DFT results

BiSbTe$_3$, two-dimensional (2D) nanosheet, both in-plane lattice constants changed by -1.5% by PET-OMAD-S+D3(BJ) (machine-learned potential) → strain-induced change in total energy 2.502 meV/atom, average in-plane stress (tensile positive) -0.880 N/m
O$_6$TiV$_3$ [R3, rhombohedral], +1% (0001) biaxial strain by DFT-PBE (remark: doubtful: it includes the strain energy of another functional's geometry) → strain-induced change in total energy -5.335 meV/atom